DFT results

We ran DD-RSH-CAM on Mg on Al's site in GaAl7N8 (Cm) (an ordered alloy, on the 2a site with 4 N neighbours at a mean 1.90 Å) and found that its shortest Mg–N bond length, q = 0 is 1.99 Å, its Mg dopant offset from the lattice site at q = 0 is 0.14 Å, its shortest Mg–N bond length, q = -1 is 2.02 Å and its Mg dopant offset from the lattice site at q = -1 is 0.01 Å.
When the point defect Mg_Ta in orthorhombic Ta₃N₅ (8f position, CN = 6 (N), average neighbour distance 2.09 Å) is calculated with DFT-r2SCAN (remark: this charge state isn't settled), the shortest Mg–N bond length, q = +1 is 2.03 Å, the Mg dopant offset from the lattice site at q = +1 is 0.21 Å, the shortest Mg–N bond length, q = 0 is 2.03 Å and the Mg dopant offset from the lattice site at q = 0 is 0.21 Å.
When Mg on B's site in BN (F-43m) is calculated with DFT-HSE06, the shortest Mg–N bond length, q = +1 is 1.83 Å, the Mg dopant offset from the lattice site at q = +1 is 0.02 Å, the shortest Mg–N bond length, q = -1 is 1.81 Å and the Mg dopant offset from the lattice site at q = -1 is 0.00 Å.